Relaxed structures from a DFT study of the etch step *OH + *OH → *O + H2O(g) (H2O forming from OH and a neighbouring OH; once the site has reacted with 2 HF) on bare rutile GeO2(110)

They can include metastable forms, forms that only their symmetry keeps from distorting, and reference structures, such as a clean host or a free molecule. Many lattices were held, and may come from another functional. Learned potentials proposed many of the starting structures, and made any amorphous part.

A slab (2 F, 48 Ge, 2 H and 96 O atoms), relaxed in r2SCAN+rVV10 with the first 72 atoms held:
148
Lattice="10.6193 0 0 3.3333 10.0826 0 0 0 25" pbc="T T F"
O 6.471 0.84 6
O 8.796 2.521 6
O 11.121 4.201 6
O 2.828 5.881 6
O 5.153 7.562 6
O 7.478 9.242 6
Ge 5.308 0 7.066
Ge 7.633 1.681 7.066
Ge 9.959 3.361 7.066
Ge 12.284 5.041 7.066
Ge 3.99 6.722 7.066
Ge 6.316 8.402 7.066
O 8.778 0.096 7.162
O 4.163 1.584 7.163
O 11.103 1.776 7.162
O 6.489 3.264 7.163
O 2.809 3.457 7.162
O 8.814 4.944 7.163
O 5.135 5.137 7.162
O 11.139 6.625 7.163
O 7.46 6.818 7.162
O 2.846 8.305 7.163
O 9.786 8.498 7.162
O 5.171 9.986 7.163
Ge 10.618 0 7.459
Ge 2.324 1.68 7.459
Ge 4.649 3.361 7.459
Ge 6.975 5.041 7.459
Ge 9.3 6.722 7.459
Ge 11.626 8.402 7.459
O 6.47 0.84 8.44
O 8.796 2.52 8.44
O 11.121 4.2 8.44
O 2.827 5.881 8.44
O 5.153 7.561 8.44
O 7.478 9.242 8.44
O 10.617 0 9.256
O 2.323 1.68 9.256
O 4.649 3.361 9.256
O 6.974 5.041 9.256
O 9.299 6.722 9.256
O 11.625 8.402 9.256
Ge 6.47 0.84 10.282
Ge 8.795 2.52 10.282
Ge 11.121 4.2 10.282
Ge 2.827 5.881 10.282
Ge 5.152 7.561 10.282
Ge 7.478 9.242 10.282
O 8.347 0.692 10.391
O 4.593 0.988 10.39
O 10.672 2.372 10.391
O 6.918 2.668 10.39
O 2.378 4.053 10.391
O 9.244 4.349 10.39
O 4.704 5.733 10.391
O 11.569 6.029 10.39
O 7.029 7.413 10.391
O 3.275 7.71 10.39
O 9.355 9.094 10.391
O 5.601 9.39 10.39
Ge 1.161 0.84 10.512
Ge 3.486 2.52 10.512
Ge 5.811 4.201 10.512
Ge 8.137 5.881 10.512
Ge 10.462 7.562 10.512
Ge 12.788 9.242 10.512
O 10.617 -0.001 11.677
O 2.323 1.68 11.677
O 4.649 3.36 11.677
O 6.974 5.041 11.677
O 9.3 6.721 11.677
O 11.625 8.402 11.677
O 6.445 0.84 12.25
O 8.793 2.526 12.247
O 11.116 4.204 12.247
O 2.835 5.905 12.25
O 5.156 7.594 12.28
O 7.446 9.249 12.28
Ge 7.618 1.681 13.397
Ge 9.95 3.372 13.418
Ge 12.287 5.055 13.398
O 8.737 0.155 13.507
O 11.06 1.835 13.535
O 6.526 3.219 13.54
O 2.766 3.513 13.507
O 8.85 4.895 13.549
O 5.103 5.192 13.512
O 11.17 6.575 13.54
Ge 4.014 6.744 13.455
O 7.428 6.861 13.547
Ge 6.315 8.402 13.53
O 9.743 8.545 13.512
Ge 8.612 10.066 13.455
Ge 10.602 0.006 13.607
O 4.189 1.55 13.565
Ge 2.321 1.696 13.607
Ge 4.649 3.378 13.61
O 2.868 8.27 13.565
Ge 11.608 8.407 13.611
O 5.187 9.963 13.596
Ge 6.969 5.051 13.654
Ge 9.292 6.73 13.653
O 6.505 0.84 14.657
O 8.804 2.515 14.675
O 11.124 4.191 14.675
O 2.817 5.848 14.657
O 5.142 7.538 14.737
O 7.504 9.245 14.737
O 10.519 0.068 15.492
O 2.289 1.794 15.492
O 4.639 3.446 15.452
O 6.972 5.042 15.504
O 9.299 6.725 15.504
O 11.547 8.438 15.453
Ge 6.467 0.87 16.449
Ge 2.801 5.894 16.449
Ge 8.793 2.532 16.469
Ge 11.111 4.207 16.469
O 5.569 9.436 16.504
O 4.636 1.045 16.579
O 3.209 7.688 16.58
Ge 1.164 0.835 16.655
Ge 3.562 2.589 16.735
O 6.969 7.497 16.706
Ge 5.114 7.602 16.685
Ge 12.699 9.192 16.736
Ge 7.453 9.293 16.684
O 8.336 0.755 16.805
O 10.665 2.382 16.818
O 6.962 2.632 16.764
O 2.322 4.083 16.804
O 9.296 4.278 16.798
O 4.601 5.787 16.773
O 11.591 5.977 16.764
O 9.337 9.21 16.773
Ge 5.804 4.262 16.873
Ge 8.081 5.959 16.867
Ge 10.407 7.59 16.872
O 2.364 1.63 17.933
O 4.649 3.362 17.916
O 6.964 5.074 17.949
O 9.272 6.742 17.949
O 11.623 8.402 17.917
O 3.366 10.027 17.933
H 2.876 0.942 18.424
F 4.92 7.862 18.441
H 3.859 9.325 18.423
F 7.268 9.558 18.44

A slab (2 F, 48 Ge, 2 H and 96 O atoms), relaxed in r2SCAN+rVV10 with the first 72 atoms held:
148
Lattice="10.6193 0 0 3.3333 10.0826 0 0 0 25" pbc="T T F"
O 6.471 0.84 6
O 8.796 2.521 6
O 11.121 4.201 6
O 2.828 5.881 6
O 5.153 7.562 6
O 7.478 9.242 6
Ge 5.308 0 7.066
Ge 7.633 1.681 7.066
Ge 9.959 3.361 7.066
Ge 12.284 5.041 7.066
Ge 3.99 6.722 7.066
Ge 6.316 8.402 7.066
O 8.778 0.096 7.162
O 4.163 1.584 7.163
O 11.103 1.776 7.162
O 6.489 3.264 7.163
O 2.809 3.457 7.162
O 8.814 4.944 7.163
O 5.135 5.137 7.162
O 11.139 6.625 7.163
O 7.46 6.818 7.162
O 2.846 8.305 7.163
O 9.786 8.498 7.162
O 5.171 9.986 7.163
Ge 10.618 0 7.459
Ge 2.324 1.68 7.459
Ge 4.649 3.361 7.459
Ge 6.975 5.041 7.459
Ge 9.3 6.722 7.459
Ge 11.626 8.402 7.459
O 6.47 0.84 8.44
O 8.796 2.52 8.44
O 11.121 4.2 8.44
O 2.827 5.881 8.44
O 5.153 7.561 8.44
O 7.478 9.242 8.44
O 10.617 0 9.256
O 2.323 1.68 9.256
O 4.649 3.361 9.256
O 6.974 5.041 9.256
O 9.299 6.722 9.256
O 11.625 8.402 9.256
Ge 6.47 0.84 10.282
Ge 8.795 2.52 10.282
Ge 11.121 4.2 10.282
Ge 2.827 5.881 10.282
Ge 5.152 7.561 10.282
Ge 7.478 9.242 10.282
O 8.347 0.692 10.391
O 4.593 0.988 10.39
O 10.672 2.372 10.391
O 6.918 2.668 10.39
O 2.378 4.053 10.391
O 9.244 4.349 10.39
O 4.704 5.733 10.391
O 11.569 6.029 10.39
O 7.029 7.413 10.391
O 3.275 7.71 10.39
O 9.355 9.094 10.391
O 5.601 9.39 10.39
Ge 1.161 0.84 10.512
Ge 3.486 2.52 10.512
Ge 5.811 4.201 10.512
Ge 8.137 5.881 10.512
Ge 10.462 7.562 10.512
Ge 12.788 9.242 10.512
O 10.617 -0.001 11.677
O 2.323 1.68 11.677
O 4.649 3.36 11.677
O 6.974 5.041 11.677
O 9.3 6.721 11.677
O 11.625 8.402 11.677
O 6.469 0.84 12.242
O 8.819 2.526 12.256
O 11.125 4.192 12.269
O 2.827 5.882 12.259
O 5.148 7.572 12.27
O 7.453 9.238 12.256
Ge 7.637 1.689 13.398
Ge 8.636 10.073 13.398
O 8.739 0.149 13.529
O 4.2 1.532 13.531
O 6.531 3.214 13.517
Ge 9.975 3.382 13.475
O 2.78 3.497 13.542
O 8.847 4.898 13.549
Ge 12.27 5.033 13.454
O 5.107 5.185 13.535
O 11.167 6.578 13.538
Ge 4.004 6.73 13.455
O 7.427 6.864 13.547
O 2.874 8.266 13.545
Ge 6.299 8.381 13.476
O 9.742 8.549 13.515
Ge 2.33 1.685 13.605
O 11.073 1.817 13.569
Ge 4.659 3.364 13.61
Ge 11.614 8.399 13.61
O 5.2 9.946 13.571
Ge 13.944 10.078 13.606
Ge 6.975 5.044 13.654
Ge 9.299 6.719 13.654
O 2.828 5.88 14.646
O 6.47 0.84 14.668
O 8.776 2.507 14.664
O 11.118 4.197 14.748
O 5.157 7.565 14.748
O 7.498 9.253 14.665
O 2.358 1.703 15.491
O 4.71 3.347 15.453
O 6.975 5.036 15.504
O 9.294 6.731 15.504
O 11.56 8.421 15.453
O 13.912 10.064 15.491
Ge 2.827 5.882 16.431
Ge 6.469 0.84 16.466
Ge 8.789 2.511 16.452
Ge 7.482 9.254 16.453
O 2.409 4.09 16.628
O 3.243 7.676 16.625
Ge 1.159 0.841 16.651
O 10.622 2.312 16.675
Ge 3.559 2.595 16.735
Ge 11.129 4.188 16.72
O 9.254 4.251 16.749
O 4.636 5.773 16.741
O 11.636 5.994 16.733
Ge 5.142 7.58 16.721
Ge 12.712 9.17 16.735
O 5.649 9.454 16.669
O 8.334 0.721 16.774
O 4.605 0.961 16.77
O 6.958 2.597 16.792
O 7.016 7.514 16.757
O 9.313 9.167 16.796
Ge 5.816 4.243 16.874
Ge 8.136 5.882 16.868
Ge 10.455 7.522 16.874
O 2.287 1.729 17.934
O 4.652 3.356 17.919
O 11.619 8.409 17.919
O 3.37 10.032 17.934
O 6.96 5.076 17.95
O 9.313 6.685 17.95
H 1.806 2.399 18.467
F 11.284 3.974 18.477
F 4.979 7.806 18.48
H 3.856 9.356 18.458

A slab (2 F, 48 Ge, 2 H and 96 O atoms), relaxed in r2SCAN+rVV10 with the first 72 atoms held:
148
Lattice="10.6193 0 0 3.3333 10.0826 0 0 0 25" pbc="T T F"
O 6.471 0.84 6
O 8.796 2.521 6
O 11.121 4.201 6
O 2.828 5.881 6
O 5.153 7.562 6
O 7.478 9.242 6
Ge 5.308 0 7.066
Ge 7.633 1.681 7.066
Ge 9.959 3.361 7.066
Ge 12.284 5.041 7.066
Ge 3.99 6.722 7.066
Ge 6.316 8.402 7.066
O 8.778 0.096 7.162
O 4.163 1.584 7.163
O 11.103 1.776 7.162
O 6.489 3.264 7.163
O 2.809 3.457 7.162
O 8.814 4.944 7.163
O 5.135 5.137 7.162
O 11.139 6.625 7.163
O 7.46 6.818 7.162
O 2.846 8.305 7.163
O 9.786 8.498 7.162
O 5.171 9.986 7.163
Ge 10.618 0 7.459
Ge 2.324 1.68 7.459
Ge 4.649 3.361 7.459
Ge 6.975 5.041 7.459
Ge 9.3 6.722 7.459
Ge 11.626 8.402 7.459
O 6.47 0.84 8.44
O 8.796 2.52 8.44
O 11.121 4.2 8.44
O 2.827 5.881 8.44
O 5.153 7.561 8.44
O 7.478 9.242 8.44
O 10.617 0 9.256
O 2.323 1.68 9.256
O 4.649 3.361 9.256
O 6.974 5.041 9.256
O 9.299 6.722 9.256
O 11.625 8.402 9.256
Ge 6.47 0.84 10.282
Ge 8.795 2.52 10.282
Ge 11.121 4.2 10.282
Ge 2.827 5.881 10.282
Ge 5.152 7.561 10.282
Ge 7.478 9.242 10.282
O 8.347 0.692 10.391
O 4.593 0.988 10.39
O 10.672 2.372 10.391
O 6.918 2.668 10.39
O 2.378 4.053 10.391
O 9.244 4.349 10.39
O 4.704 5.733 10.391
O 11.569 6.029 10.39
O 7.029 7.413 10.391
O 3.275 7.71 10.39
O 9.355 9.094 10.391
O 5.601 9.39 10.39
Ge 1.161 0.84 10.512
Ge 3.486 2.52 10.512
Ge 5.811 4.201 10.512
Ge 8.137 5.881 10.512
Ge 10.462 7.562 10.512
Ge 12.788 9.242 10.512
O 10.617 -0.001 11.677
O 2.323 1.68 11.677
O 4.649 3.36 11.677
O 6.974 5.041 11.677
O 9.3 6.721 11.677
O 11.625 8.402 11.677
O 6.475 0.841 12.243
O 8.813 2.537 12.259
O 11.119 4.196 12.27
O 2.811 5.898 12.262
O 5.141 7.576 12.267
O 7.446 9.249 12.254
Ge 5.3 -0.001 13.4
Ge 7.635 1.698 13.398
Ge 3.998 6.724 13.446
O 8.748 0.153 13.539
O 4.207 1.538 13.529
O 6.524 3.217 13.543
Ge 9.976 3.39 13.486
O 2.783 3.511 13.51
Ge 12.263 5.029 13.469
O 5.1 5.186 13.529
O 11.161 6.581 13.545
O 7.42 6.87 13.534
Ge 6.297 8.386 13.468
O 9.735 8.553 13.495
Ge 10.612 0.004 13.611
Ge 2.329 1.698 13.589
O 11.061 1.812 13.559
Ge 4.65 3.369 13.646
O 8.84 4.903 13.562
O 2.874 8.277 13.578
Ge 11.605 8.402 13.583
O 5.191 9.943 13.58
Ge 6.967 5.05 13.652
Ge 9.291 6.725 13.656
O 6.483 0.834 14.669
O 8.784 2.496 14.666
O 2.832 5.879 14.652
O 5.155 7.555 14.735
O 7.5 9.25 14.663
O 11.124 4.185 14.757
O 2.352 1.762 15.419
O 11.518 8.441 15.418
O 4.666 3.374 15.499
O 6.943 5.066 15.501
O 9.262 6.76 15.504
O 10.584 0.027 15.587
Ge 8.782 2.535 16.449
Ge 2.802 5.901 16.438
Ge 6.46 0.849 16.467
Ge 7.472 9.274 16.455
Ge 1.264 0.953 16.636
O 3.225 7.715 16.604
Ge 12.655 9.164 16.639
O 5.621 9.45 16.605
O 2.381 4.134 16.711
O 9.229 4.281 16.695
O 11.608 6.038 16.685
Ge 5.132 7.602 16.666
O 8.341 0.729 16.813
O 4.621 0.968 16.755
O 10.592 2.331 16.783
O 6.958 2.603 16.782
Ge 11.111 4.215 16.803
O 4.612 5.815 16.78
O 6.995 7.533 16.789
O 9.311 9.166 16.8
Ge 3.51 2.603 16.875
Ge 5.79 4.252 16.87
Ge 8.116 5.886 16.865
Ge 10.42 7.527 16.878
O 2.301 1.707 17.875
O 6.945 5.08 17.945
O 11.624 8.428 17.891
O 4.677 3.377 17.965
O 9.288 6.693 17.956
O 3.474 9.915 18.15
F 11.11 4.204 18.542
F 4.907 7.916 18.468
H 4.052 9.108 18.463
H 10.45 0.34 18.916

A slab (2 F, 48 Ge and 95 O atoms), relaxed in r2SCAN+rVV10 with the first 72 atoms held:
145
Lattice="10.6193 0 0 3.3333 10.0826 0 0 0 25" pbc="T T F"
O 6.471 0.84 6
O 8.796 2.521 6
O 11.121 4.201 6
O 2.828 5.881 6
O 5.153 7.562 6
O 7.478 9.242 6
Ge 5.308 0 7.066
Ge 7.633 1.681 7.066
Ge 9.959 3.361 7.066
Ge 12.284 5.041 7.066
Ge 3.99 6.722 7.066
Ge 6.316 8.402 7.066
O 8.778 0.096 7.162
O 4.163 1.584 7.163
O 11.103 1.776 7.162
O 6.489 3.264 7.163
O 2.809 3.457 7.162
O 8.814 4.944 7.163
O 5.135 5.137 7.162
O 11.139 6.625 7.163
O 7.46 6.818 7.162
O 2.846 8.305 7.163
O 9.786 8.498 7.162
O 5.171 9.986 7.163
Ge 10.618 0 7.459
Ge 2.324 1.68 7.459
Ge 4.649 3.361 7.459
Ge 6.975 5.041 7.459
Ge 9.3 6.722 7.459
Ge 11.626 8.402 7.459
O 6.47 0.84 8.44
O 8.796 2.52 8.44
O 11.121 4.2 8.44
O 2.827 5.881 8.44
O 5.153 7.561 8.44
O 7.478 9.242 8.44
O 10.617 0 9.256
O 2.323 1.68 9.256
O 4.649 3.361 9.256
O 6.974 5.041 9.256
O 9.299 6.722 9.256
O 11.625 8.402 9.256
Ge 6.47 0.84 10.282
Ge 8.795 2.52 10.282
Ge 11.121 4.2 10.282
Ge 2.827 5.881 10.282
Ge 5.152 7.561 10.282
Ge 7.478 9.242 10.282
O 8.347 0.692 10.391
O 4.593 0.988 10.39
O 10.672 2.372 10.391
O 6.918 2.668 10.39
O 2.378 4.053 10.391
O 9.244 4.349 10.39
O 4.704 5.733 10.391
O 11.569 6.029 10.39
O 7.029 7.413 10.391
O 3.275 7.71 10.39
O 9.355 9.094 10.391
O 5.601 9.39 10.39
Ge 1.161 0.84 10.512
Ge 3.486 2.52 10.512
Ge 5.811 4.201 10.512
Ge 8.137 5.881 10.512
Ge 10.462 7.562 10.512
Ge 12.788 9.242 10.512
O 10.617 -0.001 11.677
O 2.323 1.68 11.677
O 4.649 3.36 11.677
O 6.974 5.041 11.677
O 9.3 6.721 11.677
O 11.625 8.402 11.677
O 6.454 0.85 12.245
O 8.831 2.519 12.26
O 11.131 4.188 12.272
O 2.835 5.861 12.267
O 5.146 7.58 12.269
O 7.453 9.236 12.262
Ge 7.641 1.684 13.403
Ge 8.638 10.065 13.407
O 8.727 0.143 13.507
O 6.54 3.214 13.498
Ge 9.978 3.387 13.49
O 8.849 4.897 13.545
Ge 12.263 5.04 13.468
O 5.114 5.187 13.523
O 11.169 6.582 13.542
Ge 4.007 6.734 13.469
O 2.865 8.252 13.512
Ge 6.297 8.371 13.492
O 9.746 8.55 13.532
O 4.182 1.531 13.565
Ge 2.323 1.682 13.58
O 11.088 1.819 13.586
Ge 4.67 3.37 13.567
O 2.778 3.479 13.587
O 7.43 6.863 13.55
O 5.211 9.961 13.585
Ge 13.935 10.065 13.572
Ge 6.979 5.044 13.661
Ge 9.302 6.719 13.656
Ge 11.618 8.399 13.652
O 6.458 0.848 14.672
O 8.784 2.496 14.671
O 2.835 5.869 14.658
O 7.487 9.265 14.672
O 11.126 4.196 14.751
O 5.145 7.579 14.753
O 4.761 3.365 15.393
O 13.876 10.012 15.394
O 6.99 5.031 15.507
O 9.308 6.726 15.498
O 11.587 8.418 15.504
O 2.332 1.684 15.7
Ge 6.472 0.844 16.478
Ge 8.798 2.5 16.47
Ge 2.841 5.874 16.45
Ge 7.475 9.25 16.462
Ge 0.995 0.705 16.585
Ge 3.652 2.655 16.588
O 10.649 2.318 16.681
O 2.424 4.058 16.671
O 9.251 4.246 16.728
O 4.658 5.738 16.699
O 11.653 5.981 16.714
O 7.031 7.504 16.709
O 3.262 7.645 16.697
O 8.307 0.723 16.775
O 4.587 0.981 16.788
O 6.954 2.614 16.789
Ge 11.129 4.179 16.761
Ge 5.152 7.56 16.823
O 9.298 9.18 16.798
O 5.656 9.451 16.772
Ge 5.862 4.262 16.897
Ge 8.155 5.887 16.864
Ge 10.472 7.515 16.87
Ge 12.733 9.159 16.894
O 4.651 3.336 17.884
O 9.325 6.685 17.942
O 3.35 10.051 17.869
O 6.989 5.089 17.969
O 11.577 8.384 17.979
F 11.222 4.061 18.495
F 5.14 7.575 18.553

A slab (2 F, 48 Ge and 95 O atoms), relaxed in r2SCAN+rVV10 with the first 72 atoms held:
145
Lattice="10.6193 0 0 3.3333 10.0826 0 0 0 25" pbc="T T F"
O 6.471 0.84 6
O 8.796 2.521 6
O 11.121 4.201 6
O 2.828 5.881 6
O 5.153 7.562 6
O 7.478 9.242 6
Ge 5.308 0 7.066
Ge 7.633 1.681 7.066
Ge 9.959 3.361 7.066
Ge 12.284 5.041 7.066
Ge 3.99 6.722 7.066
Ge 6.316 8.402 7.066
O 8.778 0.096 7.162
O 4.163 1.584 7.163
O 11.103 1.776 7.162
O 6.489 3.264 7.163
O 2.809 3.457 7.162
O 8.814 4.944 7.163
O 5.135 5.137 7.162
O 11.139 6.625 7.163
O 7.46 6.818 7.162
O 2.846 8.305 7.163
O 9.786 8.498 7.162
O 5.171 9.986 7.163
Ge 10.618 0 7.459
Ge 2.324 1.68 7.459
Ge 4.649 3.361 7.459
Ge 6.975 5.041 7.459
Ge 9.3 6.722 7.459
Ge 11.626 8.402 7.459
O 6.47 0.84 8.44
O 8.796 2.52 8.44
O 11.121 4.2 8.44
O 2.827 5.881 8.44
O 5.153 7.561 8.44
O 7.478 9.242 8.44
O 10.617 0 9.256
O 2.323 1.68 9.256
O 4.649 3.361 9.256
O 6.974 5.041 9.256
O 9.299 6.722 9.256
O 11.625 8.402 9.256
Ge 6.47 0.84 10.282
Ge 8.795 2.52 10.282
Ge 11.121 4.2 10.282
Ge 2.827 5.881 10.282
Ge 5.152 7.561 10.282
Ge 7.478 9.242 10.282
O 8.347 0.692 10.391
O 4.593 0.988 10.39
O 10.672 2.372 10.391
O 6.918 2.668 10.39
O 2.378 4.053 10.391
O 9.244 4.349 10.39
O 4.704 5.733 10.391
O 11.569 6.029 10.39
O 7.029 7.413 10.391
O 3.275 7.71 10.39
O 9.355 9.094 10.391
O 5.601 9.39 10.39
Ge 1.161 0.84 10.512
Ge 3.486 2.52 10.512
Ge 5.811 4.201 10.512
Ge 8.137 5.881 10.512
Ge 10.462 7.562 10.512
Ge 12.788 9.242 10.512
O 10.617 -0.001 11.677
O 2.323 1.68 11.677
O 4.649 3.36 11.677
O 6.974 5.041 11.677
O 9.3 6.721 11.677
O 11.625 8.402 11.677
O 2.823 5.888 12.247
O 7.473 9.248 12.246
O 6.494 0.849 12.257
O 8.797 2.518 12.273
O 11.105 4.179 12.257
O 5.15 7.564 12.25
Ge 5.317 0.008 13.398
Ge 12.273 5.034 13.398
Ge 3.991 6.716 13.417
Ge 6.32 8.399 13.417
O 4.203 1.535 13.52
Ge 7.653 1.702 13.481
Ge 9.931 3.348 13.482
O 2.776 3.511 13.523
O 5.094 5.192 13.536
O 11.172 6.571 13.52
O 7.421 6.873 13.536
O 2.888 8.258 13.546
O 9.745 8.547 13.522
O 5.202 9.93 13.546
Ge 10.617 0 13.625
O 8.753 0.138 13.562
Ge 2.331 1.683 13.606
O 11.07 1.812 13.562
O 6.518 3.221 13.552
O 8.845 4.903 13.551
Ge 9.297 6.722 13.65
Ge 11.619 8.395 13.606
Ge 4.649 3.363 13.651
Ge 6.974 5.041 13.656
O 6.453 0.822 14.663
O 11.143 4.211 14.663
O 2.825 5.888 14.673
O 5.152 7.563 14.676
O 7.472 9.247 14.672
O 8.795 2.522 14.752
O 2.371 1.678 15.446
O 11.611 8.355 15.447
O 4.631 3.375 15.499
O 6.956 5.066 15.498
O 9.291 6.742 15.499
O 3.346 10.061 15.537
Ge 6.472 0.828 16.457
Ge 11.132 4.195 16.457
Ge 2.826 5.89 16.471
Ge 5.152 7.563 16.47
Ge 7.47 9.247 16.471
O 8.308 0.677 16.667
Ge 1.223 0.913 16.711
O 10.699 2.404 16.668
O 6.91 2.583 16.702
O 9.327 4.33 16.701
Ge 12.699 9.205 16.712
O 4.622 0.931 16.772
Ge 8.797 2.518 16.766
O 2.35 4.107 16.768
O 4.652 5.804 16.795
O 11.615 5.984 16.772
O 6.978 7.485 16.794
O 3.306 7.702 16.775
O 9.312 9.138 16.768
O 5.598 9.359 16.775
Ge 3.511 2.538 16.882
Ge 5.831 4.174 16.868
Ge 8.156 5.855 16.868
Ge 10.438 7.543 16.882
F 10.595 0.03 17.912
O 2.315 1.665 17.905
O 6.991 5.018 17.933
O 11.643 8.405 17.906
O 4.652 3.375 17.957
O 9.285 6.722 17.957
F 8.84 2.46 18.501

A slab (2 F, 48 Ge and 95 O atoms), relaxed in r2SCAN+rVV10 with the first 72 atoms held:
145
Lattice="10.6193 0 0 3.3333 10.0826 0 0 0 25" pbc="T T F"
O 6.471 0.84 6
O 8.796 2.521 6
O 11.121 4.201 6
O 2.828 5.881 6
O 5.153 7.562 6
O 7.478 9.242 6
Ge 5.308 0 7.066
Ge 7.633 1.681 7.066
Ge 9.959 3.361 7.066
Ge 12.284 5.041 7.066
Ge 3.99 6.722 7.066
Ge 6.316 8.402 7.066
O 8.778 0.096 7.162
O 4.163 1.584 7.163
O 11.103 1.776 7.162
O 6.489 3.264 7.163
O 2.809 3.457 7.162
O 8.814 4.944 7.163
O 5.135 5.137 7.162
O 11.139 6.625 7.163
O 7.46 6.818 7.162
O 2.846 8.305 7.163
O 9.786 8.498 7.162
O 5.171 9.986 7.163
Ge 10.618 0 7.459
Ge 2.324 1.68 7.459
Ge 4.649 3.361 7.459
Ge 6.975 5.041 7.459
Ge 9.3 6.722 7.459
Ge 11.626 8.402 7.459
O 6.47 0.84 8.44
O 8.796 2.52 8.44
O 11.121 4.2 8.44
O 2.827 5.881 8.44
O 5.153 7.561 8.44
O 7.478 9.242 8.44
O 10.617 0 9.256
O 2.323 1.68 9.256
O 4.649 3.361 9.256
O 6.974 5.041 9.256
O 9.299 6.722 9.256
O 11.625 8.402 9.256
Ge 6.47 0.84 10.282
Ge 8.795 2.52 10.282
Ge 11.121 4.2 10.282
Ge 2.827 5.881 10.282
Ge 5.152 7.561 10.282
Ge 7.478 9.242 10.282
O 8.347 0.692 10.391
O 4.593 0.988 10.39
O 10.672 2.372 10.391
O 6.918 2.668 10.39
O 2.378 4.053 10.391
O 9.244 4.349 10.39
O 4.704 5.733 10.391
O 11.569 6.029 10.39
O 7.029 7.413 10.391
O 3.275 7.71 10.39
O 9.355 9.094 10.391
O 5.601 9.39 10.39
Ge 1.161 0.84 10.512
Ge 3.486 2.52 10.512
Ge 5.811 4.201 10.512
Ge 8.137 5.881 10.512
Ge 10.462 7.562 10.512
Ge 12.788 9.242 10.512
O 10.617 -0.001 11.677
O 2.323 1.68 11.677
O 4.649 3.36 11.677
O 6.974 5.041 11.677
O 9.3 6.721 11.677
O 11.625 8.402 11.677
O 8.798 2.519 12.245
O 7.471 9.247 12.246
O 6.475 0.836 12.252
O 11.143 4.207 12.258
O 2.823 5.889 12.275
O 5.131 7.551 12.255
Ge 7.632 1.685 13.417
Ge 9.966 3.372 13.397
Ge 6.307 8.39 13.396
Ge 8.638 10.081 13.419
O 8.747 0.153 13.543
O 4.206 1.53 13.528
O 11.063 1.818 13.541
O 6.528 3.209 13.536
O 2.781 3.503 13.542
O 8.85 4.895 13.531
Ge 1.689 5.058 13.486
O 11.165 6.578 13.542
Ge 3.969 6.7 13.482
O 7.423 6.868 13.531
O 9.741 8.551 13.525
O 5.199 9.936 13.541
Ge 10.617 0.001 13.615
Ge 2.329 1.683 13.606
Ge 6.976 5.04 13.647
O 5.106 5.181 13.552
Ge 9.295 6.722 13.649
O 2.88 8.272 13.56
Ge 11.619 8.397 13.612
Ge 4.651 3.362 13.66
O 6.477 0.835 14.682
O 8.798 2.519 14.667
O 11.104 4.176 14.665
O 5.17 7.58 14.66
O 7.472 9.245 14.672
O 2.825 5.89 14.757
O 2.348 1.673 15.447
O 11.588 8.412 15.447
O 10.612 0.024 15.533
O 4.67 3.339 15.503
O 6.999 5.027 15.493
O 9.27 6.733 15.498
Ge 6.474 0.832 16.482
Ge 8.794 2.515 16.461
Ge 11.123 4.195 16.459
Ge 5.155 7.566 16.45
Ge 7.48 9.254 16.471
Ge 1.23 0.89 16.719
O 2.311 4.055 16.698
O 4.711 5.814 16.69
O 11.549 5.966 16.681
O 3.342 7.744 16.707
Ge 12.735 9.175 16.71
O 8.348 0.72 16.777
O 4.629 0.942 16.781
O 10.634 2.379 16.77
O 6.967 2.593 16.794
O 9.291 4.271 16.783
Ge 2.822 5.886 16.788
O 6.987 7.494 16.784
O 9.324 9.144 16.781
O 5.613 9.363 16.763
Ge 3.49 2.558 16.881
Ge 5.801 4.234 16.866
Ge 8.132 5.878 16.87
Ge 10.45 7.516 16.878
F 10.62 0.009 17.927
O 2.309 1.658 17.908
O 4.647 3.391 17.946
O 6.983 5.035 17.942
O 11.655 8.393 17.891
O 9.28 6.716 17.956
F 2.818 5.903 18.52
